Task: estimate the HSE06 result for CdZnAl3InO8 in Cm.
Answer: average distance between In and its 4 nearest neighbours 2.116 Å and average distance between Al and its 4 nearest neighbours 1.887 Å